- BiLa3Ru (space group P63/mmc): r2SCAN+rVV10 number of electrons in occupied 5d states per La atom 2.2, DOS-weighted average of E − EF over occupied La 5d states -2.12 eV, number of electrons in occupied 4f states per La atom 0.2, DOS-weighted average of E − EF over occupied La 4f states -1.84 eV, number of electrons in occupied 4d states per Ru atom 7.2, DOS-weighted average of E − EF over occupied Ru 4d states -2.56 eV
- As2BaIr2 (space group C2/c): r2SCAN number of electrons in occupied 5p states per Ba atom 6.0, DOS-weighted average of E − EF over occupied Ba 5p states -13.88 eV, number of electrons in occupied 5d states per Ir atom 8.1, DOS-weighted average of E − EF over occupied Ir 5d states -3.18 eV, number of electrons in occupied 4s states per As atom 1.7, DOS-weighted average of E − EF over occupied As 4s states -12.19 eV
- GaY5Zn4 (space group P4/mmm): r2SCAN number of electrons in occupied 4d states per Y atom 2.4, DOS-weighted average of E − EF over occupied Y 4d states -1.78 eV, number of electrons in occupied 3d states per Zn atom 9.9, DOS-weighted average of E − EF over occupied Zn 3d states -7.19 eV, number of electrons in occupied 4s states per Ga atom 1.2, DOS-weighted average of E − EF over occupied Ga 4s states -6.33 eV
- FeGe3Y3 (space group C2/m): r2SCAN number of electrons in occupied 4p states per Ge atom 3.1, DOS-weighted average of E − EF over occupied Ge 4p states -2.64 eV
- BaGaF6 (space group R-3m): r2SCAN number of electrons in occupied 5p states per Ba atom 5.9, DOS-weighted average of E − EF over occupied Ba 5p states -8.07 eV, number of electrons in occupied 4s states per Ga atom 0.4, DOS-weighted average of E − EF over occupied Ga 4s states -4.61 eV, number of electrons in occupied 4p states per Ga atom 0.5, DOS-weighted average of E − EF over occupied Ga 4p states -2.79 eV
- Y2CoRhZn (space group Imm2): r2SCAN number of electrons in occupied 4d states per Y atom 2.2, DOS-weighted average of E − EF over occupied Y 4d states -2.17 eV, number of electrons in occupied 3d states per Co atom 7.9, DOS-weighted average of E − EF over occupied Co 3d states -1.78 eV, number of electrons in occupied 4d states per Rh atom 8.5, DOS-weighted average of E − EF over occupied Rh 4d states -2.61 eV
- K3TlAs2 (space group Ibam): r2SCAN+rVV10 number of electrons in occupied 3p states per K atom 6.0, normalized first moment of the occupied K 3p projected density of states about the VBM -14.53 eV, number of electrons in occupied 6s states per Tl atom 1.3, normalized first moment of the occupied Tl 6s projected density of states about the VBM -6.00 eV, number of electrons in occupied 6p states per Tl atom 1.8, number of electrons in occupied 4s states per As atom 1.7
- O13Pb4Ta2Ti2 (space group Imm2): r2SCAN number of electrons in occupied 5d states per Ta atom 2.3, normalized first moment of the occupied Ta 5d projected density of states about the VBM -3.81 eV, number of electrons in occupied 2p states per O atom 4.9, normalized first moment of the occupied O 2p projected density of states about the VBM -2.33 eV